{"formula": "single N-for-O substitution in a low-density model of amorphous InGaZnO4 at 5.53 g/cm³", "xc": "HSE06 (relaxed in HSE06)", "remark": "a learned potential made the glass; not checked against measurements, and a related check on crystals missed; the sites that gave a value needn't be typical", "width (standard deviation) of the distribution over sites of V_O filling energies (from half a molecule of N2, charge going from 0 to -1, E_F = E_CBM) [eV]": 0.62, "width (standard deviation) of the distribution over sites of V_O filling energies (from half a molecule of N2, charge going from +2 to -1, E_F = E_CBM) [eV]": 0.82}
{"formula": "N on O's site in amorphous In-Zn oxide (In:Zn = 2:1)", "xc": "HISS", "remark": "a learned potential made the glass; not checked against measurements, and a related check on crystals missed; the sites that gave a value needn't be typical", "width (standard deviation) of the distribution over sites of V_O filling energies (from half a molecule of N2, charge going from 0 to -1, E_F = E_CBM) [eV]": 0.64}
{"formula": "N_O defect in a-In-Ga-Zn-O with a cation ratio of In:Ga:Zn = 2:1:2", "xc": "HISS", "remark": "a learned potential made the glass; not checked against measurements, and a related check on crystals missed", "width (standard deviation) of the distribution over sites of V_O filling energies (from half a molecule of N2, charge going from 0 to -1, E_F = E_CBM) [eV]": 0.55, "width (standard deviation) of the distribution over sites of V_O filling energies (from half a molecule of N2, charge going from +2 to -1, E_F = E_CBM) [eV]": 0.90}
{"formula": "F_O defect in a-In-Ga-Zn-O with a cation ratio of In:Ga:Zn = 2:1:3", "xc": "DFT-r2SCAN", "remark": "a learned potential made the glass; not checked against measurements; the sites that gave a value needn't be typical", "width (standard deviation) of the distribution over sites of V_O filling energies (from half a molecule of F2, charge going from +2 to +1, E_F = E_CBM) [eV]": 0.42}